Computed values

GeC (P3m1) / DFT (LDA) / θD from the mean sound velocity 764.0 K
fcc Fe / PET-OMat-S (machine-learned potential) (remark: not the ground state) / θD from the mean sound velocity 499.1 K [lab value: Fe (α, bcc, Im-3m): Debye temperature = 467 K]
ordered W0.5Mo0.5 (Cmmm, no. 65) / EAM (force field) / θD from the mean sound velocity 408.9 K
ordered Sn0.5Ge1.5SiN4 (Pm, no. 6) / SevenNet-0 (machine-learned potential) / θD from the mean sound velocity 529.6 K
hexagonal diamond Si / DFT-PBEsol / θD from the mean sound velocity 619.0 K [lab value: Si (diamond, Fd-3m): Debye temperature = 650 K (0 K)]
GaIn2N3 (Imm2, no. 44) / DFT-PBEsol / θD from the mean sound velocity 430.9 K
AlIn2P3 (P3m1, no. 156) / DFT-PBEsol / θD from the mean sound velocity 342.0 K
ordered Ga0.5Al0.5As (Pmn2_1, no. 31) / GFN1-xTB (tight binding) / θD from the mean sound velocity 298.0 K
ordered In0.25Ga0.75P (Cm, no. 8) / GFN1-xTB (tight binding) / θD from the mean sound velocity 349.5 K
ordered In0.75Ga0.25P0.25Sb0.75 (Pmm2, no. 25) / DFT-PBE / θD from the mean sound velocity 214.8 K
MgCd3Zn2S6 (P3m1) / DFT-PBEsol / θD from the mean sound velocity 263.4 K
VTaSi4 (P6_222, no. 180) / PET-OMat-S (machine-learned potential) / θD from the mean sound velocity 584.0 K
HgO (R3m, no. 160) / DFT-PBE / θD from the mean sound velocity 93.80 K
pyrite-type SnO2 (Pa-3, no. 205) / rigid-ion Morse (force field) / θD from the mean sound velocity 615.4 K [lab value: SnO2 (rutile, P42/mnm): Debye temperature = 563 K]
InGa3AlN5 (Imm2) / SevenNet-0 (machine-learned potential) / θD from the mean sound velocity 542.4 K
ordered Mg0.4Zn0.6Se0.4Te0.6 (R3m, no. 160) / DFT-PBE / θD from the mean sound velocity 222.5 K
Au / DFT-PBE / θD from the mean sound velocity 130.3 K [lab value: Debye temperature = 165 K (low-temperature value)]
zinc-blende HgTe / PET-MAD-S 1.6 (machine-learned potential) / θD from the mean sound velocity 110.1 K [lab value: Debye temperature = 142.8 K (from elastic constants, limit T to 0 K)]
Ga3PAs2 (Imm2, no. 44) / GFN1-xTB (tight binding) / θD from the mean sound velocity 299.9 K
L12 FePt3 (Pm-3m, no. 221) / DFT-PBE (remark: not the ground state) / θD from the mean sound velocity 290.2 K
Sr2KAsBr2 (P-6m2, no. 187) / DFT-PBEsol / θD from the mean sound velocity 197.3 K
BaLi4Se2I2 (P4/mmm, no. 123) / PBE+D3 / θD from the mean sound velocity 179.7 K
AlIn6PAs6 (Cm, no. 8) / SevenNet-0+D3(BJ) (machine-learned potential) / θD from the mean sound velocity 212.2 K
SiC (C2/m, no. 12) / DFT-r2SCAN / θD from the mean sound velocity 1096 K [lab value: SiC (3C, F-43m): Debye temperature = 1200 K (300 K)]
ordered Mg0.75Zn0.25O (Pm-3m, no. 221) / rigid-ion Morse (force field) / θD from the mean sound velocity 754.0 K
gamma-MoC (P-6m2, no. 187) / DFT-PBE / θD from the mean sound velocity 804.5 K [lab value: MoC (phase not stated): Debye temperature = 620 K]
wurtzite GaP / DFT-PBEsol / θD from the mean sound velocity 431.6 K [lab value: GaP (zincblende, F-43m): Debye temperature = 456 K]
AlBP2 (R3m, no. 160) / DFT-PBEsol / θD from the mean sound velocity 687.5 K
ordered InP0.4As0.6 (Imm2, no. 44) / DFT-PBE (remark: doubtful) / θD from the mean sound velocity 253.2 K
wurtzite AlN (P63mc) / DFT-PBE / θD from the mean sound velocity 924.8 K [lab value: Debye temperature = 1150 K (wurtzite)]
Si4GeSn3 (Cm) / PET-MAD-S 1.6 (machine-learned potential) / θD from the mean sound velocity 315.7 K
Al2BAs3 (P3m1, no. 156) / DFT-PBE / θD from the mean sound velocity 417.5 K